DFT results

Crystal, Space group, System, Theory, Remark, Result
ZnNiFe2C, "P4/mmm, #123", at the lattice parameters of Fe2NiZnN, PBEsol+SOC, -, average DOS within approximately ±0.2 eV of the Fermi level 0.809 states/eV per atom; maximum local spin moment 1.362 Bohr magnetons; maximum absolute local orbital moment 0.019 Bohr magnetons
ordered TaW0.5Mo2.5, "I4/mmm, #139", -, MS-PBEl, -, average DOS within approximately ±0.2 eV of the Fermi level 0.481 states/eV per atom
ordered TiP0.5Sb0.5, "P63/mmc, #194", "ε_[11-20] = -1%, uniaxial", hybrid DFT (HSE06), -, average DOS within approximately ±0.2 eV of the Fermi level 0.270 states/eV per atom; strain-induced change in total energy 0.798 meV per atom; applied uniaxial stress (σ > 0 for tension) -1.477 GPa
ZnCu2Si2, "C2/m, #12", +2% (001) biaxial strain, DFT (r2SCAN), -, average DOS within approximately ±0.2 eV of the Fermi level 0.307 states/eV per atom; average in-plane stress (tensile positive) 3.181 GPa
Au2Mg2Ca, "I4/mmm, #139", -, vdW-DF-C09, -, average DOS within approximately ±0.2 eV of the Fermi level 0.443 states/eV per atom
Mn5Mo2, I4/mmm, -, HSE03, -, average DOS within approximately ±0.2 eV of the Fermi level 0.656 states/eV per atom; spin polarization near the Fermi level -8.10 %; maximum local spin moment 4.318 Bohr magnetons
CuInSn, F-43m, -, hybrid DFT (HSE06), -, average DOS within approximately ±0.2 eV of the Fermi level 0.307 states/eV per atom; mean Fermi speed 13.69 10⁵ m/s
In5NiMn4, "P4/mmm, #123", -, LAK, -, average DOS within approximately ±0.2 eV of the Fermi level 0.565 states/eV per atom; spin polarization near the Fermi level -44.81 %; maximum local spin moment 3.968 Bohr magnetons
GaTa2Se2, "R-3m, #166", -1.5% (0001) biaxial strain, rev-vdW-DF2, -, average DOS within approximately ±0.2 eV of the Fermi level 0.461 states/eV per atom; strain-induced change in total energy 5.128 meV per atom; average in-plane stress (tensile positive) -2.749 GPa
Sr5LaN4, C2/m, +0.5% biaxial strain in the (100) plane, DFT (r2SCAN), "doubtful: the average over energy may be far from the value at the Fermi level itself, and can even change the other way", average DOS within approximately ±0.2 eV of the Fermi level 0.284 states/eV per atom
W, Cccm, -, DFT-PBEsol, -, average DOS within approximately ±0.2 eV of the Fermi level 0.970 states/eV per atom
TaPd7, I4/mmm, -, AM05, -, average DOS within approximately ±0.2 eV of the Fermi level 0.432 states/eV per atom
MoTa4Zr, "Amm2, #38", +3% (010) biaxial strain, WC, -, average DOS within approximately ±0.2 eV of the Fermi level 1.236 states/eV per atom
Sn2HgLu, "P4/nmm, #129", at the lattice parameters of LuGaSn2, HISS+SOC, doubtful, average DOS within approximately ±0.2 eV of the Fermi level 0.350 states/eV per atom
Ni5Ir, "C2/m, #12", "uniaxial [001] strain of +1.6%, laterally clamped", DFT-PBEsol, -, average DOS within approximately ±0.2 eV of the Fermi level 1.737 states/eV per atom; spin polarization near the Fermi level -34.69 %; maximum local spin moment 0.610 Bohr magnetons; strain-induced change in total energy 3.318 meV per atom; applied uniaxial stress (σ > 0 for tension) 6.122 GPa
ZnSnPb2Te4, "P4/mmm, #123", at 6 GPa, DFT-PBEsol, -, average DOS within approximately ±0.2 eV of the Fermi level 0.221 states/eV per atom
VCsI6, "F-43m, #216", -, WC, -, average DOS within approximately ±0.2 eV of the Fermi level 1.263 states/eV per atom; spin polarization near the Fermi level 59.77 %; maximum local spin moment 1.015 Bohr magnetons
Al6W2Nb, "C222, #21", at 6 GPa, DFT (r2SCAN), -, average DOS within approximately ±0.2 eV of the Fermi level 0.701 states/eV per atom
CoRu6Mo, "Cmm2, #35", "ε_[010] = +1.6%, uniaxial", DFT-PBEsol, -, average DOS within approximately ±0.2 eV of the Fermi level 0.987 states/eV per atom; strain-induced change in total energy 5.387 meV per atom; applied uniaxial stress (σ > 0 for tension) 8.204 GPa
RuNi6Pd2, Immm, -, DFT (r2SCAN), doubtful, average DOS within approximately ±0.2 eV of the Fermi level 0.818 states/eV per atom; maximum local spin moment 1.795 Bohr magnetons
SnMo4V, "Cmmm, #65", at 1.5 GPa, DFT (r2SCAN), -, average DOS within approximately ±0.2 eV of the Fermi level 0.918 states/eV per atom
AlCd2Cu5, "I4/mmm, #139", -, r2SCAN+SOC, -, average DOS within approximately ±0.2 eV of the Fermi level 0.230 states/eV per atom
PtB, "I41/amd, #141", -, r2SCAN-L, -, average DOS within approximately ±0.2 eV of the Fermi level 0.452 states/eV per atom
ordered Ti0.125Zr0.875, "Immm, #71", at the lattice parameters of ScZr7, DFT-PBEsol, -, average DOS within approximately ±0.2 eV of the Fermi level 1.179 states/eV per atom